DFT results

transition-state theory on RPBE with PBEsol's prefactor predicts that an isolated Zn adatom at the A-type step (square microfacet) of Pd(111) (remark: the same calculation in r2SCAN+rVV10 missed its lab check on barriers; the slab's magnetism may be an artefact) has a k_terrace per path for hopping (T = 25 °C) of 3.4e+10 s⁻¹ and a k_terrace per path for hopping (T = 100 °C) of 7.8e+10 s⁻¹.

transition-state theory on r2SCAN+rVV10 predicts that a lone Bi adatom on stepped Al(111) at the B step (triangular microfacet) (remark: this method missed its lab check on barriers) has a k_terrace per path for hopping (T = 25 °C) of 3e+09 s⁻¹, a k_terrace per path for hopping (T = 100 °C) of 1e+10 s⁻¹ and a k_terrace per path for hopping (T = 250 °C) of 4.2e+10 s⁻¹.

transition-state theory on r2SCAN+rVV10 with RPBE's prefactor gives a single Nb adatom at a close-packed step of fcc Co(100) (remark: this method missed its lab check on barriers; the adatom is metastable, as it's lower once it enters or rearranges the surface) a k_terrace per path for hopping (T = 25 °C) of 120000 s⁻¹, a k_terrace per path for hopping (T = 100 °C) of 3.4e+06 s⁻¹, a k_terrace per path for hopping (T = 250 °C) of 1.5e+08 s⁻¹ and a k_terrace per path for hopping (T = 400 °C) of 1.2e+09 s⁻¹.